Calculations on wurtzite AlN with Zn on 12.5% of the cation sites and Si on 12.5% of the cation sites (stress-free, one quasi-random Al36Zn6Si6N48 cell) with HSE06 (remark: the same calculation in r2SCAN+rVV10 missed its lab check) yield an electromechanical coupling kt² of 4.9 %.
Calculations on w-GaN with 4.17% P on the anion sublattice (no external stress, supercell composition Ga₄₈P₂N₄₆) with HSE06 (remark: not checked against measurements) yield an electromechanical coupling kt² of 1.4 %.
Calculations on (Sr, Ge)-codoped w-GaN with Sr on 12.5% and Ge on 12.5% of cation sites (relaxed lattice parameters and positions (zero stress), one Ga₃₆Sr₆Ge₆N₄₈ SQS, no configurational averaging) with r2SCAN+rVV10 (remark: not checked against measurements) yield an electromechanical coupling kt² of 1.6 %.
Calculations on wurtzite GaN with Ca on 12.5% of the cation sites and Zr on 12.5% of the cation sites (stress-free, one quasi-random Ga36Ca6Zr6N48 cell) with HSE06 (remark: not checked against measurements) yield an electromechanical coupling kt² of 6.3 %.
With PBEsol, we obtain for wurtzite-structure Al₀.₆₇Sc₀.₃₃N with 12.5% of its cation sites occupied by Gd (relaxed lattice parameters and positions (zero stress), one Al₂₆Sc₁₆Gd₆N₄₈ SQS, no configurational averaging) (remark: the same calculation in r2SCAN+rVV10 missed its lab check) an electromechanical coupling kt² of 24.4 %.
Calculations on (Zn, Ti)-codoped w-Al₀.₆₇Sc₀.₃₃N with Zn on 4.17% and Ti on 4.17% of cation sites (relaxed lattice parameters and positions (zero stress), one Al₂₈Sc₁₆Ti₂Zn₂N₄₈ SQS, no configurational averaging) with PBEsol (remark: the same calculation in r2SCAN+rVV10 missed its lab check) yield an electromechanical coupling kt² of 27.1 %.
With PBEsol, we obtain for wurtzite-structure AlN with 16.7% of its cation sites occupied by Gd (relaxed lattice parameters and positions (zero stress), one Al₄₀Gd₈N₄₈ SQS, no configurational averaging) (remark: the same calculation in r2SCAN+rVV10 missed its lab check) an electromechanical coupling kt² of 8.9 %.
With r2SCAN, we obtain for wurtzite AlN with Ca on 12.5% of the cation sites and Zr on 12.5% of the cation sites (stress-free, one quasi-random Al36Ca6Zr6N48 cell) (remark: the same calculation in r2SCAN+rVV10 missed its lab check) an electromechanical coupling kt² of 12.3 %.